First-principles data

Formula, Symmetry, Theory, DOS at E_F [per eV per atom]
ordered TiNiCuIn₀.₅Al₀.₅, P4̄m2, DFT (r2SCAN), 0.48
Ba1 In2 Pd2, I4/mmm, DFT (r2SCAN), 0.40
LaPd3Au2, P6/mmm, DFT (r2SCAN), 0.38
Au1 Ge4 Rh3 Y2, P4̄m2, DFT (r2SCAN), 0.52
Ca1 Ga2 Mg1, Pnma, DFT (r2SCAN), 0.39
Al3 Ca2 Ni1, R3̄m, DFT (r2SCAN), 0.50
Pa1 Sc1 Se4 Tl2, P2/m, r2SCAN+rVV10, 0.42
As2 Ba1 Rh4, P4₂/mnm, DFT (r2SCAN), 0.69
Mg1 Ni9 Sb2, P4/mmm, DFT (r2SCAN), 0.47
Hf1 Mo1 Pt1 Zr1, P4mm, DFT (r2SCAN), 0.63
Cl6 Ge2 K1, C2/m, r2SCAN+rVV10, 0.11
Au2 In2 Mg5 Pd1, P4/mbm, DFT (r2SCAN), 0.30